DFT results

Task: estimate the AM05 result for V₄GaGe in P4/mmm (-2% (001) biaxial strain).
Answer: average volume per atom 13.0 Å³ per atom

Q: What does r2SCAN give for Z phase (TaCrN) (+0.75% (001) biaxial strain)?
A: The lowest optical phonon frequency at Γ (imaginary shown as negative) is 109.4 cm^-1.

Q: What does PBEsol give for CdCo₃O₄ in P-4m2 (remark: not the ground state)?
A: The density of states N(E) averaged over approximately E_F ± 0.2 eV is 0.887 states/eV per atom, the electron spin polarization in an energy window around E_F is -50.32 %, the C11 is 166.4 GPa, the C12 is 86.41 GPa, the C13 is 119.9 GPa and the C33 is 154.5 GPa.

Task: estimate the SCAN+rVV10 result for ScInS₃ in Cmc2₁.
Answer: average volume per atom 23.3 Å³ per atom

Task: estimate the HSE06 result for InNbO4 in P2/c (at 2 GPa).
Answer: calculated smallest direct gap 5.063 eV

Q: What does r²SCAN50 give for Cs3P in P6/mmm?
A: The calculated bandgap energy is 1.02 eV.

Q: What does PBEsol0 give for HgB₂C₈N₈ in P-3m1 (-3% (0001) biaxial strain)?
A: The calculated smallest direct gap is 7.071 eV.

Task: estimate the r²SCAN+D3(BJ) result for TiRhSn in P6₃/mmc.
Answer: density of states N(E) averaged over approximately E_F ± 0.2 eV 0.633 states/eV per atom